Simulation summary

Q: What does r2SCAN+rVV10 give for Ce2Sm2C2I2Br3 in C2/m?
A: The sizes of spin moments without the 4f moments of Sm (with spin-orbit coupling, Ce) is 0.96 μB and the net spin moment without the 4f moments of Sm (with spin-orbit coupling) is 2.19 μB per formula unit.